Computed values

| Compound | Symmetry | System | Functional | Remark | Result | observed |
|---|---|---|---|---|---|---|
| TiTaC₂ (titanium tantalum carbide) | P4/mmm, tetragonal | (110)-oriented surface, 11.0-Å-thick slab | PBE | - | electronic DOS in a window of about ±0.2 eV centered on the Fermi energy 0.325 states/eV per atom | - |
| Co-Pd-Ni compound CoPd₂Ni₃ | Amm2, orthorhombic | (010)-oriented surface, 5.6-Å-thick slab | PBE | - | electronic DOS in a window of about ±0.2 eV centered on the Fermi energy 1.490 states/eV per atom; spin polarization near the Fermi level -78.75 %; maximum spin magnetic moment on a single atom 2.038 μ_B | - |
| ε-FeSi-type nickel monosilicide | - | - | r2SCAN+rVV10 | - | electronic DOS in a window of about ±0.2 eV centered on the Fermi energy 0.312 states/eV per atom | - |
| CaAgCoAs₂ (calcium silver cobalt arsenide) | I-4m2, tetragonal | (100)-oriented surface, 6.2-Å-thick slab | PW91 | - | electronic DOS in a window of about ±0.2 eV centered on the Fermi energy 0.601 states/eV per atom | - |
| Ga-Ta compound Ga₂Ta₃ | P4/mbm, tetragonal | - | optB88-vdW | - | electronic DOS in a window of about ±0.2 eV centered on the Fermi energy 0.334 states/eV per atom | - |
| GaSb | - | (100) film, about 11 Å thick, with P for the outermost Sb | vdW-DF-cx | - | electronic DOS in a window of about ±0.2 eV centered on the Fermi energy 0.453 states/eV per atom | - |
| Ta-W-Mo compound TaWMo₂ | Fm-3m, cubic | (110)-oriented surface, 9.0-Å-thick slab | optB88-vdW | doubtful | electronic DOS in a window of about ±0.2 eV centered on the Fermi energy 0.698 states/eV per atom | - |
| Ni-Fe compound Ni₃Fe | I4/mmm, tetragonal | (100)-oriented surface, 3.5-Å-thick slab | PBEsol | - | electronic DOS in a window of about ±0.2 eV centered on the Fermi energy 1.244 states/eV per atom; spin polarization near the Fermi level -62.56 %; maximum spin magnetic moment on a single atom 2.926 μ_B | - |
| MoPt2-type Pt₂V(010) | - | 5.7-Å-thick slab | PBEsol | - | electronic DOS in a window of about ±0.2 eV centered on the Fermi energy 1.487 states/eV per atom | - |
| rock salt hafnium monocarbide | - | - | rVV10 | - | electronic DOS in a window of about ±0.2 eV centered on the Fermi energy 0.140 states/eV per atom | - |
| W₂MoSi₆ (tungsten molybdenum silicide) | Immm, orthorhombic | (001)-oriented surface, 4.8-Å-thick slab | r2SCAN | - | electronic DOS in a window of about ±0.2 eV centered on the Fermi energy 0.868 states/eV per atom | - |
| fluorite-type nickel disilicide(111) | - | 15.7-Å-thick slab | LDA (VWN) | - | electronic DOS in a window of about ±0.2 eV centered on the Fermi energy 0.333 states/eV per atom | - |
| ferrous iodide | P-3m1, trigonal | nanosheet, 2 monolayers | LDA | - | electronic DOS in a window of about ±0.2 eV centered on the Fermi energy 1.299 states/eV per atom; spin polarization near the Fermi level -95.11 %; maximum spin magnetic moment on a single atom 3.376 μ_B | - |
| tetragonal tungsten silicide(001) | - | 7.8-Å-thick slab | PW91 | - | electronic DOS in a window of about ±0.2 eV centered on the Fermi energy 0.571 states/eV per atom | - |
| iron palladium | P6₃/mmc, hexagonal | - | PBEsol | - | electronic DOS in a window of about ±0.2 eV centered on the Fermi energy 0.796 states/eV per atom; Fermi velocity averaged over the Fermi surface 3.616 10⁵ m/s; spin polarization near the Fermi level -63.15 %; maximum spin magnetic moment on a single atom 2.823 μ_B; GH 79.88 GPa; E_VRH 210.2 GPa | FePd (CuAu type, P4/mmm): ordered moment 2.9 μB (for Fe, ordered state) |
| ordered TiCl₁.₅Br₁.₅ | R3, rhombohedral | - | r2SCAN+rVV10 | doubtful: the run may have ended in a false, metastable or unconverged electronic or spin state | electronic DOS in a window of about ±0.2 eV centered on the Fermi energy 0.762 states/eV per atom; spin polarization near the Fermi level 100 % | - |